Simulation summary

r²SCAN gives Ga2AlP3 (Pmma) a density ρ of 3.50 g/cm³, an energy above the convex hull of competing phases of 143 meV/atom and a cohesive energy E_c of 3.69 eV/atom. r2SCAN+rVV10 predicts that Cu3P (P63cm) has a density ρ of 7.58 g/cm³, an energy above the convex hull of competing phases of 43 meV/atom, a cohesive energy E_c of 4.03 eV/atom and a density of states at the Fermi level of 0.08 per eV per atom. In the lab, it shows a density of 7.147 g/cm³. r²SCAN predicts that KB6 (Pm-3m, cubic) has an E_f of -0.08 eV/atom. r2SCAN, quasi-harmonic to first order gives Dy3Au3Sb4 (I-43d, cubic) a mean linear thermal expansion coefficient at room temperature from r2SCAN of 13.5 ppm/K, an average linear thermal expansion coefficient from 300 to 1000 K calculated with r2SCAN of 13.7 ppm/K, an average Grüneisen parameter at room temperature (r2SCAN) of 2.11 and a thermal pressure coefficient αK_T at room temperature calculated with r²SCAN of 3.54 MPa/K.